According to r2SCAN shifted to the HSE06 gap, Ba3CaBi2O9 [P-3m1, trigonal] has a refractive index n (λ → ∞) of 2.16, a clamped-ion dielectric permittivity ε(∞) of 4.67, an index of refraction at 589 nm of 2.38, a zero-frequency electronic birefringence Δn(0) of 0.022, a birefringence Δn at 589 nm of 0.026 and a photon energy hν at the 1 per micron onset of direct absorption of 1.88 eV.
At the r2SCAN shifted to the HSE06 gap level, Cs2BaNpF8 [I-4m2] shows a refractive index n (λ → ∞) of 1.51, a clamped-ion dielectric permittivity ε(∞) of 2.29, an index of refraction at 589 nm of 1.52, a zero-frequency electronic birefringence Δn(0) of 0.001, a birefringence Δn at 589 nm of 0.001 and a V-number of 82.
According to r2SCAN+rVV10 shifted to the HSE06 gap, C20H18N4O4 [P-1] has a refractive index n (λ → ∞) of 1.86, a clamped-ion dielectric permittivity ε(∞) of 3.46, an index of refraction at 589 nm of 1.96, a zero-frequency electronic birefringence Δn(0) of 0.550, a birefringence Δn at 589 nm of 0.724 and a V-number of 9.7.
According to r2SCAN shifted to the HSE06 gap, CsTaN2 [I-42d, tetragonal] has a refractive index n (λ → ∞) of 2.31, a clamped-ion dielectric permittivity ε(∞) of 5.36, an index of refraction at 589 nm of 2.47, a zero-frequency electronic birefringence Δn(0) of 0.004, a birefringence Δn at 589 nm of 0.005 and a V-number of 10.
According to r2SCAN+rVV10 shifted to the HSE06 gap, Sr2YUS6 [P21/c] has a refractive index n (λ → ∞) of 2.35, a clamped-ion dielectric permittivity ε(∞) of 5.54, an index of refraction at 589 nm of 2.50, a zero-frequency electronic birefringence Δn(0) of 0.026, a birefringence Δn at 589 nm of 0.032 and a photon energy hν at the 1 per micron onset of direct absorption of 3.23 eV.
At the r2SCAN+rVV10 shifted to the HSE06 gap level, CsNa2P [Pmmn, orthorhombic] shows a refractive index n (λ → ∞) of 2.50, a clamped-ion dielectric permittivity ε(∞) of 6.25, an index of refraction at 589 nm of 2.95, a zero-frequency electronic birefringence Δn(0) of 0.195, a birefringence Δn at 589 nm of 0.461 and a photon energy hν at the 1 per micron onset of direct absorption of 1.26 eV.
At the r2SCAN shifted to the HSE06 gap level, CsK(NO3)2 [C2/c, monoclinic] shows a refractive index n (λ → ∞) of 1.52, a clamped-ion dielectric permittivity ε(∞) of 2.30, an index of refraction at 589 nm of 1.53, a zero-frequency electronic birefringence Δn(0) of 0.213, a birefringence Δn at 589 nm of 0.228 and a V-number of 45.
According to r2SCAN shifted to the HSE06 gap, PbCrTcO6 [P312, trigonal] has a refractive index n (λ → ∞) of 3.74, a clamped-ion dielectric permittivity ε(∞) of 14.0, an index of refraction at 589 nm of 2.19, a zero-frequency electronic birefringence Δn(0) of 0.588, a birefringence Δn at 589 nm of 1.834 and a photon energy hν at the 1 per micron onset of direct absorption of 0.80 eV.
According to r2SCAN shifted to the HSE06 gap, Zn2TiO4 [Imma, orthorhombic] has a refractive index n (λ → ∞) of 2.13, a clamped-ion dielectric permittivity ε(∞) of 4.53, an index of refraction at 589 nm of 2.20, a zero-frequency electronic birefringence Δn(0) of 0.134, a birefringence Δn at 589 nm of 0.159 and a V-number of 21. Experimentally, Zn2TiO4 (Fd-3m) has a refractive index of 2.17 (at 589 nm).
At the r2SCAN+rVV10 shifted to the HSE06 gap level, CaSn2Se3 [P-3m1] shows a refractive index n (λ → ∞) of 3.59, a clamped-ion dielectric permittivity ε(∞) of 12.9, an index of refraction at 589 nm of 4.60, a zero-frequency electronic birefringence Δn(0) of 0.048, a birefringence Δn at 589 nm of 0.669 and a photon energy hν at the 1 per micron onset of direct absorption of 1.22 eV.
At the r2SCAN+rVV10 shifted to the HSE06 gap level, LiAg2CaBr6 [P-1, triclinic] shows a refractive index n (λ → ∞) of 3.83, a clamped-ion dielectric permittivity ε(∞) of 14.7, an index of refraction at 589 nm of 1.89, a zero-frequency electronic birefringence Δn(0) of 3.257, a birefringence Δn at 589 nm of 0.120 and a photon energy hν at the 1 per micron onset of direct absorption of 0.49 eV.
At the r2SCAN shifted to the HSE06 gap level, olivine Mn2GeS4 shows a refractive index n (λ → ∞) of 2.49, a clamped-ion dielectric permittivity ε(∞) of 6.21, an index of refraction at 589 nm of 2.66, a zero-frequency electronic birefringence Δn(0) of 0.142, a birefringence Δn at 589 nm of 0.184 and a photon energy hν at the 1 per micron onset of direct absorption of 2.65 eV.
According to r2SCAN+rVV10 shifted to the HSE06 gap, C4H4CuIN2S [P-1, triclinic] has a refractive index n (λ → ∞) of 2.10, a clamped-ion dielectric permittivity ε(∞) of 4.43, an index of refraction at 589 nm of 2.36, a zero-frequency electronic birefringence Δn(0) of 0.347, a birefringence Δn at 589 nm of 0.399 and a photon energy hν at the 1 per micron onset of direct absorption of 2.13 eV.
At the r2SCAN shifted to the HSE06 gap level, Rb3PdH5 [P4/mbm, tetragonal] shows a refractive index n (λ → ∞) of 1.75, a clamped-ion dielectric permittivity ε(∞) of 3.08, an index of refraction at 589 nm of 1.81, a zero-frequency electronic birefringence Δn(0) of 0.026, a birefringence Δn at 589 nm of 0.023 and a V-number of 18.
According to r2SCAN+rVV10 shifted to the HSE06 gap, Cd4Te3Se [P-43m, cubic] has a refractive index n (λ → ∞) of 2.65, a clamped-ion dielectric permittivity ε(∞) of 7.00, an index of refraction at 589 nm of 2.89, a photon energy hν at the 1 per micron onset of direct absorption of 1.47 eV, a computed optical absorption onset relative to E_g of 0.03 eV and a photon energy hν at the 10 per micron onset of direct absorption of 2.84 eV.
At the r2SCAN shifted to the HSE06 gap level, Cs2TiF6 [Fm-3m, cubic] shows a refractive index n (λ → ∞) of 1.50, a clamped-ion dielectric permittivity ε(∞) of 2.25, an index of refraction at 589 nm of 1.51, a V-number of 63, a photon energy hν at the 1 per micron onset of direct absorption of 7.38 eV and a computed optical absorption onset relative to E_g of 0.03 eV.
At the r2SCAN shifted to the HSE06 gap level, EuGd2BeO5 [P21/c, monoclinic] shows a refractive index n (λ → ∞) of 2.09, a clamped-ion dielectric permittivity ε(∞) of 4.37, an index of refraction at 589 nm of 2.18, a zero-frequency electronic birefringence Δn(0) of 0.054, a birefringence Δn at 589 nm of 0.073 and a V-number of 9.9.
According to r2SCAN shifted to the HSE06 gap, Tl2OsF6 [P-3m1] has a refractive index n (λ → ∞) of 1.80, a clamped-ion dielectric permittivity ε(∞) of 3.23, an index of refraction at 589 nm of 1.83, a zero-frequency electronic birefringence Δn(0) of 0.033, a birefringence Δn at 589 nm of 0.040 and a photon energy hν at the 1 per micron onset of direct absorption of 3.69 eV.
At the r2SCAN shifted to the HSE06 gap level, Bi2Cu5B4O14 [P-1, triclinic] shows a refractive index n (λ → ∞) of 1.94, a clamped-ion dielectric permittivity ε(∞) of 3.77, an index of refraction at 589 nm of 2.00, a zero-frequency electronic birefringence Δn(0) of 0.163, a birefringence Δn at 589 nm of 0.188 and a V-number of 22.
At the r2SCAN shifted to the HSE06 gap level, Na5SnP3 [P21/c, monoclinic] shows a refractive index n (λ → ∞) of 2.70, a clamped-ion dielectric permittivity ε(∞) of 7.26, an index of refraction at 589 nm of 3.39, a zero-frequency electronic birefringence Δn(0) of 0.090, a birefringence Δn at 589 nm of 0.174 and a photon energy hν at the 1 per micron onset of direct absorption of 1.86 eV.
At the r2SCAN+U shifted to the HSE06 gap level, TlSr3NiO6 [C2/c, monoclinic] shows a refractive index n (λ → ∞) of 2.11, a clamped-ion dielectric permittivity ε(∞) of 4.47, an index of refraction at 589 nm of 2.22, a zero-frequency electronic birefringence Δn(0) of 0.222, a birefringence Δn at 589 nm of 0.279 and a photon energy hν at the 1 per micron onset of direct absorption of 2.56 eV.
At the r2SCAN+rVV10 shifted to the HSE06 gap level, LaAuOSe [P21] shows a refractive index n (λ → ∞) of 2.70, a clamped-ion dielectric permittivity ε(∞) of 7.28, an index of refraction at 589 nm of 3.10, a zero-frequency electronic birefringence Δn(0) of 0.153, a birefringence Δn at 589 nm of 0.349 and a photon energy hν at the 1 per micron onset of direct absorption of 2.23 eV.
At the r2SCAN+rVV10 shifted to the HSE06 gap level, K2NaInAs2 [Ibam, orthorhombic] shows a refractive index n (λ → ∞) of 2.69, a clamped-ion dielectric permittivity ε(∞) of 7.23, an index of refraction at 589 nm of 3.20, a zero-frequency electronic birefringence Δn(0) of 0.155, a birefringence Δn at 589 nm of 0.221 and a photon energy hν at the 1 per micron onset of direct absorption of 1.55 eV.
At the r2SCAN shifted to the HSE06 gap+SOC level, NaTlSiF6 [P312, trigonal] shows a refractive index n (λ → ∞) of 1.47, a clamped-ion dielectric permittivity ε(∞) of 2.16, an index of refraction at 589 nm of 1.48, a zero-frequency electronic birefringence Δn(0) of 0.001, a birefringence Δn at 589 nm of 0.000 and a V-number of 46.